Computed values

Q: What does r2SCAN+SOC give for a (110)-oriented surface of AgInSn2 [P4/mmm] (4.7 Å film)?
A: The E_vac − EF is 4.5 eV.

Task: estimate the SCAN+rVV10 result for a (001)-oriented surface of Mg3ZnIn [C2/m] (9.3 Å film) (remark: doubtful: it includes the strain energy of another functional's geometry).
Answer: surface energy γ 0.7 J m-2

Q: What does DFT (r2SCAN) give for the (110) surface of SrGeN2 [I-42d] (4.0 Å film)?
A: The theoretical direct gap Eg,dir is 1.776 eV.

Q: What does hybrid DFT (HSE06) give for a (110)-oriented surface of Nb5Pt4Cu [P4/mmm] (5.9 Å film)?
A: The theoretical energy gap is 0.0 eV.

Task: estimate the DFT (r2SCAN) result for Li4Ti5O12 [C2/c].
Answer: lattice parameter along the a axis 8.354 Å, unit-cell edge length b 8.317 Å, unit-cell edge length c 13.17 Å and β angle of the conventional unit cell 108.0 degrees

Q: What does PBEsol+D3(BJ) give for the Ge_Ga defect in InGa3PSb3 [R3m] (1 in 12)?
A: The theoretical energy gap between occupied and unoccupied states is 0.000 eV.

Q: What does hybrid DFT (HSE06) give for the (110) surface of Ru2PtNiAl4 [P4mm] (10.6 Å film) (remark: doubtful: it includes the strain energy of another functional's geometry)?
A: The surface energy γ is 2.0 J m-2.

Q: What does DFT-PBEsol give for a (10-10)-oriented surface of Hf3Ir2RhAl3 [P-62m] (6.2 Å film)?
A: The E_vac − EF is 3.9 eV.